{"formula": "hexagonal NiAuCu₃In", "sg": "No. 187", "xc": "LAK", "average DOS within approximately ±0.2 eV of the Fermi level [states/eV per atom]": 0.365}
{"formula": "C15 UAl₂", "case": "+2.4% uniaxial strain along [001]", "xc": "BEEF-vdW", "average DOS within approximately ±0.2 eV of the Fermi level [states/eV per atom]": 1.815, "spin polarization near EF [%]": 61.96, "maximum site-projected spin moment [Bohr magnetons]": 2.557, "energy difference ΔE with respect to the unstrained lattice [meV atom⁻¹]": 5.805, "longitudinal stress in uniaxial tension (+) or compression (−) [GPa]": 3.925}
{"formula": "orthorhombic SrIrNi", "sg": "No. 74", "case": "-0.8% uniaxial strain along [100]", "xc": "PBEsol", "average DOS within approximately ±0.2 eV of the Fermi level [states/eV per atom]": 0.692, "energy difference ΔE with respect to the unstrained lattice [meV atom⁻¹]": 0.442, "longitudinal stress in uniaxial tension (+) or compression (−) [GPa]": -1.342}
{"formula": "trigonal Co₂AlSn₂", "sg": "No. 164", "case": "+1% biaxial strain in the (10-10) plane", "xc": "HSE06", "average DOS within approximately ±0.2 eV of the Fermi level [states/eV per atom]": 0.247, "energy difference ΔE with respect to the unstrained lattice [meV atom⁻¹]": 2.494, "average of the two in-plane principal stresses (tension taken as positive) [GPa]": 2.527}
{"formula": "Lu2Pt2In", "sg": "P4/mbm", "case": "on the lattice of Y2Pt2In", "xc": "r2SCAN+SOC", "remark": "doubtful", "average DOS within approximately ±0.2 eV of the Fermi level [states/eV per atom]": 0.509}
{"formula": "GeCPb6", "sg": "Cmm2", "xc": "AM05", "remark": "doubtful", "average DOS within approximately ±0.2 eV of the Fermi level [states/eV per atom]": 0.336}
{"formula": "monoclinic TiMnSe₄", "sg": "No. 12", "xc": "r²SCAN", "average DOS within approximately ±0.2 eV of the Fermi level [states/eV per atom]": 0.270, "spin polarization near EF [%]": 66.79, "maximum site-projected spin moment [Bohr magnetons]": 3.363}
{"formula": "tetragonal Nb₄W", "sg": "No. 87", "xc": "r²SCAN", "average DOS within approximately ±0.2 eV of the Fermi level [states/eV per atom]": 1.133}
{"formula": "rhombohedral AuGaSTe", "sg": "No. 160", "xc": "rev-vdW-DF2", "average DOS within approximately ±0.2 eV of the Fermi level [states/eV per atom]": 0.273, "average band velocity magnitude at EF [10⁵ m/s]": 3.961}
{"formula": "In3Ga2AsSb4", "sg": "R3m", "case": "+1% biaxial strain in the (0001) plane, other dimensions held", "xc": "r²SCAN", "average DOS within approximately ±0.2 eV of the Fermi level [states/eV per atom]": 0.030, "energy difference ΔE with respect to the unstrained lattice [meV atom⁻¹]": 2.172, "average of the two in-plane principal stresses (tension taken as positive) [GPa]": 1.130}
{"formula": "trigonal Ni₃CuAl₆", "sg": "No. 156", "case": "+2.25% shear strain between [1-100] and [0001]", "xc": "HSE06", "average DOS within approximately ±0.2 eV of the Fermi level [states/eV per atom]": 0.180}
{"formula": "tetragonal Au₂AgZn", "sg": "No. 123", "xc": "HSE06", "average DOS within approximately ±0.2 eV of the Fermi level [states/eV per atom]": 0.232, "average band velocity magnitude at EF [10⁵ m/s]": 13.80}